Calculated properties

crystal & symmetry & system & functional & remark & result \\
\hline
NiCoSi$_2$ & P2$_1$/m & (011) surface & the study of adsorption in HSE06 (starting from r2SCAN's structures) & - & E$_{ads}$(H) from HSE06 -0.51 eV; adsorption energy E$_{ads}$ of CH$_3$ calculated with the HSE06 hybrid functional -0.19 eV; ΔE$_{ads}$(H) − ΔE$_{ads}$(CH$_3$) (HSE06) -0.32 eV \\
RhErP & I4$_1$md & (112) surface & the study of adsorption in HSE06 (starting from r2SCAN's structures) & - & E$_{ads}$(H) from HSE06 -0.67 eV; adsorption energy E$_{ads}$ of CO calculated with the HSE06 hybrid functional -1.748 eV; ΔE$_{ads}$(H) − ΔE$_{ads}$(CO) (HSE06) 1.08 eV \\
MAX-phase GaZr$_2$C & - & (10$\bar{1}$0) surface & the study of adsorption in HSE06 (starting from r2SCAN's structures) & - & E$_{ads}$(H) from HSE06 -0.84 eV \\
Ta$_3$SiC & Cmcm & (130) surface & the study of adsorption in HSE06 (starting from r2SCAN's structures) & - & E$_{ads}$(H) from HSE06 -0.881 eV \\
Pb$_2$O$_3$ & P2$_1$/c & (100) surface & the study of adsorption in HSE06 (starting from r2SCAN+rVV10's structures) & - & E$_{ads}$(H) from HSE06 -1.08 eV \\
NiHf$_3$Ge$_3$ & C2/m & (20$\bar{1}$) surface & the study of adsorption in HSE06 (starting from r2SCAN's structures) & - & E$_{ads}$(H) from HSE06 -0.98 eV; E$_{ads}$(S) from HSE06 -2.50 eV; hydrogen adsorption energy minus sulfur adsorption energy with the HSE06 hybrid functional 1.52 eV \\
Chevrel phase LiMo6Se8 & R-3 & (10-11) surface & the study of adsorption in HSE06 (starting from r2SCAN's structures) & - & E$_{ads}$(H) from HSE06 -0.03 eV; adsorption energy E$_{ads}$ of OH calculated with the HSE06 hybrid functional 0.356 eV; ΔE$_{ads}$(H) − ΔE$_{ads}$(OH) (HSE06) -0.39 eV \\
double perovskite Ba2MnWO6(111) & Fm-3m, #225 & - & the study of adsorption in HSE06 (starting from r2SCAN's structures) & - & E$_{ads}$(H) from HSE06 0.46 eV \\
Sr3Co2O6 & R-3c & (11-23) surface & the study of adsorption in HSE06 (starting from r2SCAN's structures) & - & E$_{ads}$(H) from HSE06 -2.25 eV \\
Bi$_2$O$_2$S & Pnnm & (010) surface & the study of adsorption in HSE06 (starting from r2SCAN's structures) & at this coverage & E$_{ads}$(H) from HSE06 0.83 eV \\
MnP-type PdGe & Pnma & (011) surface & the study of adsorption in HSE06 (starting from r2SCAN's structures) & - & E$_{ads}$(H) from HSE06 -0.20 eV; E$_{ads}$(S) from HSE06 -0.215 eV; hydrogen adsorption energy minus sulfur adsorption energy with the HSE06 hybrid functional 0.01 eV \\
Zr$_2$HfO & Pnna & (210) surface & the study of adsorption in HSE06 (starting from r2SCAN's structures) & - & E$_{ads}$(H) from HSE06 -1.36 eV \\
CdLaCsTe$_3$ & Cmcm & (010) surface & the study of adsorption in HSE06 (starting from r2SCAN+rVV10's structures) & - & E$_{ads}$(H) from HSE06 1.68 eV \\
Nb$_2$MgO$_4$ & Pbcm & (010) surface & the study of adsorption in HSE06 (starting from r2SCAN's structures) & at this coverage & E$_{ads}$(H) from HSE06 -0.32 eV \\
ilmenite SnMgO$_3$ & - & (01$\bar{1}$2) surface & the study of adsorption in HSE06 (starting from r2SCAN's structures) & - & E$_{ads}$(H) from HSE06 -0.75 eV \\
CsCl-type AuMg & - & (110) surface & the study of adsorption in HSE06 (starting from r2SCAN's structures) & - & E$_{ads}$(H) from HSE06 0.092 eV; adsorption energy E$_{ads}$ of CO calculated with the HSE06 hybrid functional -0.25 eV; ΔE$_{ads}$(H) − ΔE$_{ads}$(CO) (HSE06) 0.34 eV \\